Calculated properties

am-InGaZnO$_4$, metal with a share of the trapped electrons at an O vacancy (charge 0); HSE06 on r²SCAN geometries (remark: such values missed their lab check; a learned potential made the glass; some sites may ionize in a larger cell; some sites include a lasting rearrangement of the glass); size of the quadrupole coupling C_Q of ⁷¹Ga (mean over the 7 sites where it's bonded to 4 O): 20.8 MHz
amorphous InGaZnO_x (In/Ga/Zn molar ratio 2/2/1), nearest metal to an H on metal at interstitial H (charge -1); HSE06 on r²SCAN geometries (remark: such values missed their lab check; a learned potential made the glass; some sites include a lasting rearrangement of the glass; most sites probably have a lower form); size of the quadrupole coupling C_Q of ⁷¹Ga (highest of 10 sites where that is Ga): 29.9 MHz; scatter (1σ) of the size of the quadrupole coupling C_Q of ⁷¹Ga (over 10 sites where that is Ga): 6.1 MHz; size of the quadrupole coupling C_Q of ⁷¹Ga (mean over the 3 sites where it's bonded to 3 O and 1 H): 20.1 MHz; size of the quadrupole coupling C_Q of ⁷¹Ga (mean over the 6 sites where it's bonded to 4 O and 1 H): 18.7 MHz
Ga-Zn-O in the amorphous phase (Ga:Zn at. ratio 2:1), metal with a share of the trapped electrons at an O vacancy holding one H (charge -1; with two electrons trapped on metals); LAK on r²SCAN geometries (remark: such values missed their lab check; a learned potential made the glass; some sites include a lasting rearrangement of the glass; most sites are probably less stable than at charge +1); size of the quadrupole coupling C_Q of ⁷¹Ga (mean over 11 sites where that is Ga): 24.1 MHz; size of the quadrupole coupling C_Q of ⁷¹Ga (lowest of 11 sites where that is Ga): 13.1 MHz; size of the quadrupole coupling C_Q of ⁷¹Ga (highest of 11 sites where that is Ga): 33.9 MHz; scatter (1σ) of the size of the quadrupole coupling C_Q of ⁷¹Ga (over 11 sites where that is Ga): 6.6 MHz
Ga-Zn-O in the amorphous phase (Ga:Zn at. ratio 5:1), metal with a share of the trapped electrons at interstitial H (charge -1; with two electrons trapped on metals); HSE06 on r²SCAN geometries (remark: such values missed their lab check; a learned potential made the glass; some sites may ionize in a larger cell; some sites include a lasting rearrangement of the glass; most sites are probably less stable than at charge +1); size of the quadrupole coupling C_Q of ⁷¹Ga (mean over 12 sites where that is Ga): 30.0 MHz; size of the quadrupole coupling C_Q of ⁷¹Ga (lowest of 12 sites where that is Ga): 19.2 MHz; size of the quadrupole coupling C_Q of ⁷¹Ga (highest of 12 sites where that is Ga): 38.8 MHz; scatter (1σ) of the size of the quadrupole coupling C_Q of ⁷¹Ga (over 12 sites where that is Ga): 5.6 MHz